DFT results

MoWS3Se (P3m1), neutral Se-on-Mo antisite (next to 6 S), 36-atom cell, from the pure elements by r²SCAN+D3(BJ) → defect formation energy 6.29 eV
Sn3HfC4 (P-43m), neutral O in an interstitial position (O_i), 32-atom supercell, elemental reference states by MACE-MPA-0 (machine-learned potential) → defect formation energy -2.49 eV
SnGeS3Se (C2/m), neutral S antisite on the Ge site (S_Ge), 24-atom supercell, elemental reference states by LDA → defect formation energy 1.40 eV
WMoSe3Te (P3m1), neutral Mo-on-Te antisite (next to 3 W), 36-atom cell, from the pure elements by MACE-MPA-0 (machine-learned potential) (remark: doubtful: it includes the strain energy of another functional's geometry) → defect formation energy 2.44 eV
NbAlBa3O7 (I4mm), neutral Ba interstitial (Ba_i), 24-atom supercell, elemental reference states by PBEsol (remark: doubtful) → defect formation energy 5.28 eV
Cu4BN2Cl (P4/mmm), neutral missing N atom (v_N), 32-atom supercell, elemental reference states by WC (remark: doubtful: it includes the strain energy of another functional's geometry) → defect formation energy 2.39 eV
La2Si3O9 (P63/m), neutral O interstitial (O_i), 28-atom supercell, elemental reference states by LDA → defect formation energy 0.88 eV
BiNa (P4/mmm), neutral Bi interstitial (Bi_i), 32-atom host supercell, Bi-rich regime by PET-OMat-S (machine-learned potential) → defect formation energy 1.75 eV
Ge4Si3C (R3m), neutral Si antisite on the C site (Si_C), 32-atom supercell, elemental reference states by PBEsol → defect formation energy -2.90 eV
ZnMg2O3 (P21/m), neutral missing O atom (v_O) (next to 5 Mg and 1 Zn), 24-atom supercell, elemental reference states by PBE+D3(BJ) (remark: doubtful: it includes the strain energy of another functional's geometry) → defect formation energy 6.08 eV
HfSiO4 (Cmmm), neutral O vacancy (next to 2 Si), 24-atom cell, from the pure elements by PBE (remark: doubtful) → defect formation energy 4.99 eV
Al2AsSb (P3m1), neutral As interstitial (As_i), 48-atom supercell, elemental reference states by LDA (remark: doubtful: it includes the strain energy of another functional's geometry) → defect formation energy 2.43 eV